Ru (#194), interstitial-interstitial C–O complex, 96-site supercell; PBEsol on rescaled r²SCAN geometries (remark: not checked against measurements; may not be converged with the cell's size; only an order of magnitude, with no vibrational entropy); log₁₀ K_eq for the pairing reaction X + Y ⇌ XY at 100 °C (dilute limit, concentrations normalized per host atom) 1.1; log₁₀ K_eq for the pairing reaction X + Y ⇌ XY at 400 °C (dilute limit, concentrations normalized per host atom) 0.9
Ga substituting for As near the interface of HfO2 on GaAs(110), 3.1 Å into the GaAs from interface 1, the upper (110) face of GaAs against HfO2, at a site bonded to 4 Ga, Fermi level at the VBM of GaAs, against α-Ga and grey As; DFT-r2SCAN (remark: one site in one model; includes a wider rearrangement of the stack; not converged with the cell's size; not checked against measurements); formation energy, charge state +2 2.45 eV
one Ti atom dissolved in the fluorosilicate dielectric (SiOF) with 7% F, charge +3, Fermi level at mid-gap, mean over cells' lowest sites; PBEsol on r²SCAN geometries (remark: not checked against measurements; the glass is a bond-switching model); E_sol (ref. bulk Ti) 4.74 eV; E_sol (ref. free Ti atom) -1.08 eV
hydrogenated a-SiC containing 42 atom % H (Si40C44H60 supercell), reaction Si-CH3 + CH3OH → Si-OCH3 + CH4 of one molecule with one Si-CH3 bond, at one 1.89 Å bond picked as typical, with the attacked Si bonded to 4 C, and the leaving C to 3 H and 1 Si at angles of 111°, 111° and 112° to the bond, at the transition state; r²SCAN+rVV10 (remark: the glass is a bond-switching model); QTAIM charge of the attacked Si center 2.65 e; Bader charge on the leaving C atom -0.45 e; Bader charge of the molecule-derived O -1.27 e; QTAIM charge of the transferred H atom 0.50 e
hydrogenated silicon-rich silicon nitride (SRN, a-SiN:H, H atomic fraction 13%) represented by Si52N56H16, reaction Si-H + NH3 → Si-NH2 + H2 of one molecule with one Si-H bond, at one 1.48 Å bond picked as typical, with the attacked Si bonded to H at 1.48, N at 1.75, N at 1.76 and Si at 2.25 Å, and the leaving H to 1 Si, with the molecule beside it, before it reacts; r²SCAN+rVV10 (remark: the glass is a bond-switching model); QTAIM charge of the attacked Si center 1.86 e; Bader charge on the leaving H atom -0.65 e; Bader charge of the molecule-derived N -1.26 e; QTAIM charge of the transferred H atom 0.41 e
the reaction Ni(iPr-amd)2(g) + 4 AlH3(N(CH3)3)(g) → NiAl3(s) + AlH2(iPr-amd)(g) + 4 N(CH3)3(g) + 2 CH3CHCH2(g) + CH3CN(g) + 9/2 H2(g) + NH3(g), iPr-amd: N,N'-diisopropylacetamidinate; RPBE//rev-vdW-DF2 (remark: this method missed its lab check, putting depositions too far uphill); ΔE_elec of reaction -3.44 eV; free energy change of the reaction at 200 °C, 1 bar of each gas -9.69 eV; free energy change of the reaction at 300 °C, 1 bar of each gas -10.89 eV; free energy change of the reaction at 400 °C, 1 bar of each gas -12.10 eV
adsorbate-free MgO(100), one impact of a neutral 25 eV Ar atom, incident along the normal, aimed at a point 0.1 Å from the middle of the widest gap between the top atoms, on a line that passes 1.40 Å from O at the top and 1.45 Å from Mg at the top, slab at 0 K, depths below the host's highest atom, negative above it; r²SCAN molecular dynamics (remark: the total energy wasn't well conserved; one trajectory, not a mean); change in potential energy ΔU at t = 37.1 fs 11.87 eV; change in potential energy ΔU at t = 80 fs 20.34 eV; change in potential energy ΔU at t = 129.6 fs 9.59 eV; change in potential energy ΔU at t = 149.4 fs 7.20 eV; change in potential energy ΔU at t = 158.6 fs 7.07 eV; change in potential energy ΔU at t = 176.8 fs 5.36 eV
reactant-side complex of the gas-phase abstraction Sn(N(CH3)2)4 + CH3 = Sn(CH3NCH2)(N(CH3)2)3 + CH4, doublet; ωB97M-V//ωB97X-D3(BJ) (remark: not checked against measurements); ΔH_298 with respect to the isolated reactants -6.5 kJ/mol
Al1 C1 Ti2 (#194), substitutional Zn on the Ti site (ZnTi); DFT-r2SCAN; Zn Bader charge 0.29 e; Zn site moment, m(Zn) 0 Bohr magnetons; Ω_rel -0.8 Å3; minimum Zn-C distance 2.22 Å; minimum Zn-Al distance 2.84 Å
Ir(hfac)(CO)2* → Ir(CF3C(O)CC(CF3)O)(CO)2* + H* step on an iridium(111) surface precovered with 23.0 boron atoms per nm², 1.61 nm² cell, hfac: hexafluoroacetylacetonate; harmonic transition-state theory on optB88-vdW//rev-vdW-DF2 (remark: the same calculation in rev-vdW-DF2 missed its lab check on clean surfaces' barriers; the surface itself rearranges; the layer rearranges into a higher form than its reference, and a lower one may exist; the layer has a lower arrangement that the search missed; the search may have missed a lower arrangement of the layer; may be too fast, as any rise to the separated fragments isn't counted); log10 of the rate constant of the forward reaction in s⁻¹ at 200 °C -6.9; log10 of the rate constant of the forward reaction in s⁻¹ at 300 °C -3.3; log10 of the rate constant of the forward reaction in s⁻¹ at 400 °C -0.7
bare Ni(111), ordered monolayer of the carboxylic acid C13H23F3O2 (R-COOH → RCOO* + ½ H2, R = 12,12,12-trifluorododecyl), 4.81 molecules per nm², 1 per cell; optB88-vdW on rev-vdW-DF2 geometries (remark: this kind of calculation missed its lab check; such changes were mostly too negative; noisy by about 0.05 eV); WF shift vs. uncoated substrate 0.07 eV
non-crystalline SiO2 with 1 mol of OH per 6 mol of Si (simulation cell Si36O75H6), reaction Si-O + H2S → Si-SH + H-O of one molecule with one Si-O bond, at one 1.63 Å bond picked for a low transition state, with the attacked Si bonded to 4 O, and the leaving O to 2 Si at an angle of 136° to the bond; r²SCAN+rVV10 (remark: this method missed its lab check on reaction energies; the glass is a bond-switching model); reaction energy ΔE referenced to the isolated molecule and the bare glass, negative if favorable 0.40 eV